Task: estimate the optB88-vdW//rev-vdW-DF2 result for the reaction Ir(CH2CH)(C2H4)(acac)* → Ir(CH2CH)(acac)* + C2H4* on Ir(100) (acac: acetylacetonate) (remark: the same calculation in rev-vdW-DF2 missed its lab check; DFT didn't follow the whole path).
Answer: barrier height from the adsorbed reactant to the transition state 0.53 eV

Q: What does r²SCAN+rVV10//rev-vdW-DF2 give for the reaction Ru(PhEt)(chd)* → Ru(PhEt)* + chd* on Ru(0001) precovered with 3.8 NH per nm² (1.59 nm² cell, PhEt: ethylbenzene, chd: 1,3-cyclohexadiene) (remark: the same calculation in rev-vdW-DF2 missed its lab check on clean surfaces' barriers; the path may rise further; only an estimate, as no saddle converged)?
A: The barrier height from the adsorbed reactant to the transition state is 1.86 eV and the ETS − E(gas-phase reactant) is 0.13 eV.

Q: What does optB88-vdW//rev-vdW-DF2 give for conversion of adsorbed Mo((CH3)3CN)2(N(CH3)2)2 into Mo((CH3)3CN)2(CH3NCH2)(N(CH3)2)* plus adsorbed H on Mo(110), CO precoverage 4.6 nm⁻² (1.75 nm² of surface per periodic cell) (remark: the same calculation in rev-vdW-DF2 missed its lab check on clean surfaces' barriers)?
A: The barrier height from the adsorbed reactant to the transition state is 0.51 eV and the transition-state energy relative to that on the clean surface, both referenced to the gas phase is -0.30 eV.

Task: estimate the r²SCAN+rVV10//rev-vdW-DF2 result for N(CH3)2 transfer from adsorbed AlH2(N(CH3)2) to the Al-terminated NiAl(100) surface (leaving adsorbed AlH2) (remark: the same calculation in rev-vdW-DF2 missed its lab check).
Answer: barrier height from the adsorbed reactant to the transition state 1.04 eV and ETS − E(gas-phase reactant) -2.43 eV

Q: What does rev-vdW-DF2 give for the reaction Rh(acac)(cod)* → Rh(cyclo[CH2CH2CHCHCH2CHCHCH])(acac)* + H* on Rh(211) (acac: acetylacetonate, cod: 1,5-cyclooctadiene) (remark: this method missed its lab check)?
A: The barrier height from the adsorbed reactant to the transition state is 0.40 eV and the ETS − E(gas-phase reactant) is -3.11 eV.

Task: estimate the RPBE//rev-vdW-DF2 result for the reaction Zr(cyclo[CCHCHCHCH])(Cp)* → Zr(Cp)* + cyclo[CCHCHCHCH]* on Si-terminated ZrSi2(021) (axes c < a < b).
Answer: barrier height from the adsorbed reactant to the transition state 1.80 eV

Q: What does optB88-vdW//rev-vdW-DF2 give for the reaction TiCpCl3* → TiCpCl2* + Cl* on Si-terminated C54-TiSi2(111) precovered with 8.8 Si per nm² (1.36 nm² of surface per periodic cell) (remark: the same calculation in rev-vdW-DF2 missed its lab check on clean surfaces' barriers)?
A: The barrier height from the adsorbed reactant to the transition state is 0.36 eV, the ETS − E(gas-phase reactant) is -0.36 eV and the transition-state energy relative to that on the clean surface, both referenced to the gas phase is -0.18 eV.

Q: What does rev-vdW-DF2 give for SiH2F* → SiH2* + F* on Si-terminated HfSi(210) (b < c < a) (remark: this method missed its lab check)?
A: The barrier height from the adsorbed reactant to the transition state is 0.29 eV.

Task: estimate the r²SCAN+rVV10//rev-vdW-DF2 result for the reaction Pt(CH3C(O)CHC(CH2)O)(acac)* → Pt(acac)* + CH3C(O)CHC(CH2)O* on Si-terminated PtSi(011) (axes b < a < c) (acac: acetylacetonate) (remark: the same calculation in rev-vdW-DF2 missed its lab check).
Answer: barrier height from the adsorbed reactant to the transition state 0.45 eV

Task: estimate the RPBE//rev-vdW-DF2 result for the reaction NO* → N* + O* on Hf/N-terminated HfN(100) (remark: the path may rise further; only an estimate, as no saddle converged).
Answer: barrier height from the adsorbed reactant to the transition state 0.29 eV

Task: estimate the r²SCAN+rVV10//rev-vdW-DF2 result for the reaction Cu(hfac)2* → Cu(CF3C(O)CC(CF3)O)(hfac)* + H* on Al-terminated θ-CuAl2(001) precovered with 10.9 H per nm² (1.83 nm² cell, hfac: hexafluoroacetylacetonate) (remark: the same calculation in rev-vdW-DF2 missed its lab check on clean surfaces' barriers; the surface itself rearranges; the layer rearranges into a higher form than its reference, and a lower one may exist; it may split as it lands; the barrier may be too high, as the path starts above the reactants' lowest state; a lower path, on which other bonds change too, may exist; further bonds break past the saddle).
Answer: barrier height from the adsorbed reactant to the transition state 4.08 eV

Task: estimate the optB88-vdW//rev-vdW-DF2 result for the decomposition Al(CH3)3I* → Al(CH3)2I* + CH3* on CuAl(001) in its η2 phase (Al/Cu-terminated, axes b < c < a) (remark: the same calculation in rev-vdW-DF2 missed its lab check).
Answer: barrier height from the adsorbed reactant to the transition state 0.33 eV

Q: What does optB88-vdW//rev-vdW-DF2 give for the elementary step SiH2I2(ads) → SiHI2(ads) + H(ads) on CH2CHCH2-precovered (2.9 nm⁻²) δ-Ni2Si(100) with Ni termination, indexed in the b < a < c setting (1.05 nm² of surface per periodic cell) (remark: the same calculation in rev-vdW-DF2 missed its lab check on clean surfaces' barriers; the layer rearranges into a higher form than its reference, and a lower one may exist; it may split as it lands)?
A: The barrier height from the adsorbed reactant to the transition state is 0.06 eV.

Task: estimate the RPBE//rev-vdW-DF2 result for the surface reaction HCN(ads) → CN(ads) + H(ads) on IrAl(110) (Al/Ir termination, Al precoverage 15.6 nm⁻²) (1.02 nm² of surface per periodic cell).
Answer: barrier height from the adsorbed reactant to the transition state 1.73 eV, ETS − E(gas-phase reactant) 1.02 eV and transition-state energy relative to that on the clean surface, both referenced to the gas phase 0.80 eV

Q: What does RPBE//rev-vdW-DF2 give for the formation of Co(CO)3* and CO* from Co(CO)4* on the Al/Co-terminated (110) facet of CoAl already carrying 17.6 Co adatoms per nm² (0.91 nm² of surface per periodic cell) (remark: may include the slab's own magnetism; an adsorbed state may be short-lived; it may split as it lands)?
A: The barrier height from the adsorbed reactant to the transition state is 0.59 eV.

Task: estimate the rev-vdW-DF2 result for CH2* dissociation into CH* + H* on ScSi(010) (Sc/Si termination, c < a < b setting) (remark: this method missed its lab check).
Answer: barrier height from the adsorbed reactant to the transition state 0.93 eV

Task: estimate the r²SCAN+rVV10//rev-vdW-DF2 result for the elementary step CH3CO* → CH2CO* + H* at the Al/Ru-terminated (110) surface of RuAl (remark: the same calculation in rev-vdW-DF2 missed its lab check; the slab's lower magnetic state isn't used).
Answer: barrier height from the adsorbed reactant to the transition state 0.49 eV

Task: estimate the r²SCAN+rVV10//rev-vdW-DF2 result for the reaction NiCp(NO)* → Ni(NO)* + (Cp)* on Ni/Si-terminated NiSi(111) precovered with 1.9 (Cp) per nm² (1.54 nm² of surface per periodic cell) (remark: the same calculation in rev-vdW-DF2 missed its lab check on clean surfaces' barriers; the surface itself rearranges; only an estimate, as no saddle converged).
Answer: barrier height from the adsorbed reactant to the transition state 1.70 eV and ETS − E(gas-phase reactant) -1.30 eV

Task: estimate the optB88-vdW//rev-vdW-DF2 result for the reaction Ta(CH3OH)N* → TaN* + CH3OH* on N-terminated ε-TaN(10-11) (remark: the same calculation in rev-vdW-DF2 missed its lab check).
Answer: barrier height from the adsorbed reactant to the transition state 1.00 eV

Task: estimate the optB88-vdW//rev-vdW-DF2 result for the reaction SiH3CH3* → SiH2CH3* + H* on Si-terminated TaSi2(10-12) precovered with 3.9 N(CH3)2 per nm² (1.53 nm² cell) (remark: the same calculation in rev-vdW-DF2 missed its lab check on clean surfaces' barriers; an adsorbed state may be short-lived; the surface itself rearranges; the layer rearranges into a higher form than its reference, and a lower one may exist; getting through the layer probably has a higher barrier).
Answer: barrier height from the adsorbed reactant to the transition state 0.24 eV

Task: estimate the rev-vdW-DF2 result for the decomposition of SiH3CH3* to SiH2CH3* + H* over silicon-terminated tetragonal MoSi2(112) with preadsorbed bromine (6.5 atoms/nm²) (1.24 nm² of surface per periodic cell) (remark: this method missed its lab check on clean surfaces' barriers; the surface itself rearranges; the layer has a lower arrangement that the search missed; the layer rearranges into a higher form than its reference, and a lower one may exist).
Answer: barrier height from the adsorbed reactant to the transition state 1.18 eV